Q: What does LDA give for Al1 Li1 Pt1 Sn1 (space group F-43m, no. 216) (in the LiMgPtSn lattice)?
A: The elastic stiffness coefficient c44 is 24.85 GPa, the Hill-averaged Poisson ratio is 0.417, the isotropic aggregate VP is 3.705 km/s, the aggregate shear-wave velocity VS is 1.399 km/s and the Debye temperature ΘD from the average sound velocity is 186.5 K.

Task: estimate the PBE result for Mn3Co2Si3 (space group Cmcm).
Answer: maximum local spin moment 1.980 Bohr magnetons

Task: estimate the PBEsol result for Ca3BN3 (space group P4/mmm) (+2.25% uniaxial strain along [100]).
Answer: electron effective mass 0.35 m₀

Task: estimate the optB88-vdW result for YSc2InN4 (space group I-4m2).
Answer: electron effective mass 0.32 m₀